Formula & Symmetry & Functional & Result \\
\hline
Li$_{6}$GeO$_{4}$Br$_{2}$ & No. 216 & r2SCAN + spin-orbit coupling & valence split off energy 0.32 eV; valence spin splitting 0.00 meV; conduction spin splitting 0.00 meV \\
AcSF & No. 129 & r2SCAN + spin-orbit coupling & valence split off energy 0.33 eV; valence spin splitting 0.00 meV; valence spin splitting coefficient α 0.00 eV Å; conduction spin splitting 0.00 meV; conduction spin splitting coefficient α 0.00 eV Å \\
LiInTeSe & No. 24 & r2SCAN + spin-orbit coupling & valence split off energy 0.64 eV; valence spin splitting 0.00 meV; valence spin splitting coefficient α 0.11 eV Å; conduction spin splitting 0.00 meV; conduction spin splitting coefficient α 0.07 eV Å \\
LiZnP & No. 216 & r2SCAN + spin-orbit coupling & valence split off energy 0.040 eV; valence spin splitting 0.00 meV; conduction spin splitting 0.00 meV \\
AgCd$_{2}$AlTe$_{4}$ & No. 121 & r2SCAN + spin-orbit coupling & valence split off energy 0.71 eV; valence spin splitting 13 meV; valence spin splitting coefficient α 0.28 eV Å; conduction spin splitting 0.00 meV \\
Ba$_{6}$Te$_{3}$SeS$_{2}$ & No. 12 & r2SCAN + spin-orbit coupling & valence split off energy 0.64 eV; valence spin splitting 0.00 meV; valence spin splitting coefficient α 0.00 eV Å; conduction spin splitting 0.00 meV; conduction spin splitting coefficient α 0.00 eV Å \\
Na$_{2}$PtH$_{2}$F$_{8}$ & No. 12 & r2SCAN + spin-orbit coupling & valence split off energy 0.69 eV; valence spin splitting 0.00 meV; valence spin splitting coefficient α 0.00 eV Å; conduction spin splitting 0.00 meV; conduction spin splitting coefficient α 0.00 eV Å \\
In$_{4}$GeS$_{4}$ & No. 205 & r2SCAN + spin-orbit coupling & valence split off energy 0.11 eV; valence spin splitting 0.00 meV; valence spin splitting coefficient α 0.00 eV Å; conduction spin splitting 0.00 meV; conduction spin splitting coefficient α 0.00 eV Å \\
Li$_{2}$TlAlSe$_{4}$ & No. 82 & r2SCAN + spin-orbit coupling & valence split off energy 0.38 eV; valence spin splitting 0.00 meV; conduction spin splitting 0.00 meV; conduction spin splitting coefficient α 0.08 eV Å \\
Ba3SeS2 & Immm & r2SCAN + spin-orbit coupling & valence split off energy 0.26 eV; valence spin splitting 0.00 meV; valence spin splitting coefficient α 0.00 eV Å; conduction spin splitting 0.00 meV; conduction spin splitting coefficient α 0.00 eV Å \\
chalcopyrite GaAlP$_{2}$ & - & r2SCAN + spin-orbit coupling & valence split off energy 0.068 eV; valence spin splitting 0.00 meV; conduction spin splitting 0.00 meV \\
CuIn$_{5}$Te$_{8}$ & No. 5 & r2SCAN + spin-orbit coupling & valence split off energy 0.46 eV; valence spin splitting 0.00 meV; valence spin splitting coefficient α 0.28 eV Å; conduction spin splitting 7 meV; conduction spin splitting coefficient α 0.46 eV Å \\
K$_{4}$Sr(CN$_{2}$)$_{3}$ & No. 229 & r2SCAN + spin-orbit coupling & valence split off energy 0.012 eV; valence spin splitting 0.00 meV; valence spin splitting coefficient α 0.00 eV Å; conduction spin splitting 0.00 meV; conduction spin splitting coefficient α 0.00 eV Å \\
zincblende BeS & - & r2SCAN + spin-orbit coupling & valence split off energy 0.093 eV; valence spin splitting 0.00 meV; conduction spin splitting 0.00 meV \\
K$_{2}$AgRhF$_{6}$ & No. 225 & r2SCAN + spin-orbit coupling & valence split off energy 0.25 eV; valence spin splitting 0.00 meV; valence spin splitting coefficient α 0.00 eV Å; conduction spin splitting 0.00 meV; conduction spin splitting coefficient α 0.00 eV Å \\
Ca$_{6}$HfO$_{8}$ & No. 225 & r2SCAN + spin-orbit coupling & valence split off energy 0.082 eV; valence spin splitting 0.00 meV; valence spin splitting coefficient α 0.00 eV Å; conduction split off energy 0.039 eV; conduction spin splitting 0.00 meV \\